Calculated properties

At the rVV10 level, Ta2AlC MAX phase (P63/mmc) shows a density of states within about 0.4 eV of the Fermi energy of 0.313 states/eV per atom.
According to hybrid DFT (HSE06), neutral antisite Pt on the Ga sublattice in CaScPt2Ga2 (P-3m1) (supercell of 36 atoms) has a density of states within about 0.4 eV of the Fermi energy of 0.451 states/eV per atom.
According to MS1, a Ga-for-Ti substitution in Cr3Si-type Ti3Pt (1/24 substitution) has a density of states within about 0.4 eV of the Fermi energy of 1.097 states/eV per atom.
According to DFT (r2SCAN), MoPd5Cu2 (Fmmm) has a density of states within about 0.4 eV of the Fermi energy of 0.720 states/eV per atom.
At the DFT (r2SCAN) level, Sc4TaP3N2 (Imm2) shows a density of states within about 0.4 eV of the Fermi energy of 0.231 states/eV per atom.
At the r²SCAN+SOC level, a Hg-for-Zn substitution in Zr2Cu2Zn (P4/mbm) (1/6 substitution) shows a density of states within about 0.4 eV of the Fermi energy of 0.815 states/eV per atom.
At the DFT (PBEsol) level, a neutral Al vacancy (next to 6 Al, 3 Cu and 3 Ni) in NiCuAl3 (R3m) (supercell of 35 atoms) shows a density of states within about 0.4 eV of the Fermi energy of 0.399 states/eV per atom.
According to DFT (r2SCAN), F substituting for B in YB6 (Pm-3m) (1 in 24) has a density of states within about 0.4 eV of the Fermi energy of 0.127 states/eV per atom.
At the HSE12s level, Pd8Au2Te (C2/m) shows a density of states within about 0.4 eV of the Fermi energy of 0.448 states/eV per atom.
At the hybrid DFT (HSE06) level, a neutral Sn vacancy in Ag2SnSbTe4 (P2/m) (supercell of 32 atoms) shows a density of states within about 0.4 eV of the Fermi energy of 0.326 states/eV per atom.
At the OFR2 level, Ba2In7Al (C222) shows a density of states within about 0.4 eV of the Fermi energy of 0.299 states/eV per atom.
According to hybrid DFT (HSE06), a F-for-B substitution in AlB2-type molybdenum diboride (1/16 substitution) has a density of states within about 0.4 eV of the Fermi energy of 0.331 states/eV per atom.
According to DFT (r2SCAN), La2Pt2NiPd7 (C2/m) has a density of states within about 0.4 eV of the Fermi energy of 0.751 states/eV per atom, an isotropic shear modulus μ (Hill approximation) of 53.34 GPa, a VRH Young's modulus of 143.1 GPa, a ΔE_mix vs. Cmmm LaPtPd4 and Cmmm LaPtNi4 of 5.082 meV per atom, a Poisson's ratio (Hill) of 0.342 and a longitudinal wave velocity of the polycrystalline aggregate of 4.429 km/s.
At the DFT (PBEsol) level, a neutral In vacancy in Sc4InBiN2 (P-6m2) (32-atom cell) shows a density of states within about 0.4 eV of the Fermi energy of 0.522 states/eV per atom.
At the DFT (r2SCAN) level, Y8P4Se3 (C2/m) shows a density of states within about 0.4 eV of the Fermi energy of 0.349 states/eV per atom.
According to DFT (r2SCAN), TaNi (P4/mmm) has a density of states within about 0.4 eV of the Fermi energy of 0.894 states/eV per atom.